Computed values

Compound; Symmetry; Method; Computed band gap [eV]
barium strontium hafnium oxide (BaSrHf2O6); P4/mmm; B3LYP; 5.5